SrIr$_{2}$P$_{2}$ (10$\bar{1}$0) surface (P3$_{2}$21), P-terminated, with IrP beneath, from the bulk band edges; DFT (r2SCAN); ionization potential (IP): 4.57 eV
NZP-type RbZr$_{2}$(PO$_{4}$)$_{3}$, O interstitial; hybrid DFT (HSE06); (0/+1) donor level above the valence band: 1.17 eV; (0/+1) donor level below the conduction band: 5.16 eV; (-1/0) acceptor level above the valence band: 3.02 eV; (-1/0) acceptor level below the conduction band: 3.30 eV; (-2/-1) double acceptor level above the valence band: 3.80 eV; (-2/-1) double acceptor level below the conduction band: 2.53 eV
BaCuGa$_{2}$ (Cmcm); DFT (r2SCAN); volume: 22.8 Å³/atom
C6H12Cl2GeSe2 (Cmc21), (010) surface, ending in H over GeCSe2, from the bulk band edges; hybrid DFT (HSE06); ionization potential (IP): 4.91 eV
ErPO4 (I41/amd), interstitial O; r²SCAN with HSE06 band edges (remark: 4f levels left out); (0/+1) donor level above the valence band: 1.07 eV; (0/+1) donor level below the conduction band: 7.01 eV; (-1/0) acceptor level above the valence band: 3.73 eV; (-1/0) acceptor level below the conduction band: 4.35 eV; (-2/-1) double acceptor level above the valence band: 4.41 eV; (-2/-1) double acceptor level below the conduction band: 3.68 eV
LaNi$_{2}$Si$_{2}$ (I4/mmm); DFT (r2SCAN); closest Ni–Si contact distance: 2.33 Å; closest La–Ni contact distance: 3.17 Å
CaMgP$_{2}$O$_{7}$ (P$\bar{1}$), vacancy on the O sublattice, site multiplicity 2, Wyckoff letter i, coordinates 0.37, 0.1, 0.66; hybrid DFT (HSE06) (remark: further charges may be stable); (0/+2) transition level above the valence band: 2.87 eV; (0/+2) transition level below the conduction band: 4.35 eV
Sr$_{2}$ZnO$_{3}$ (Pnma), vanadium at the Zn position, defect formation energy minimized over growth conditions; r²SCAN with HSE06 band edges; formation energy at the VBM for charge state +3: -5.27 eV; formation energy at the VBM for charge state +2: -3.50 eV; formation energy at the VBM for charge state +1: -0.87 eV; formation energy at the VBM for charge state 0: 3.16 eV
NbRhGe (F$\bar{4}$3m), C at the Ge position, defect formation energy minimized over growth conditions; r²SCAN with HSE06 band edges (remark: further charges may be stable); formation energy at the VBM for charge state 0: 4.51 eV
Sc$_{4}$Mg$_{3}$Hf (100) surface (P4/mmm), terminated by half a layer of Sc, with Mg$_{3}$Hf beneath; DFT (r2SCAN); surface energy γ: 1.42 J/m2
fibrous red P (P-1), (001) surface, ending in P over 3 P, from the bulk band edges; r²SCAN+rVV10; ionization potential (IP): 5.77 eV
Ag2ZnSnS4 (I-4), Zn on Ag's site, site 2a at 0 0 0, in the growth that favours it most; r²SCAN with HSE06 band edges; formation energy at the VBM for charge state +1: -0.47 eV; formation energy at the VBM for charge state 0: 1.14 eV; formation energy at the VBM for charge state -1: 3.24 eV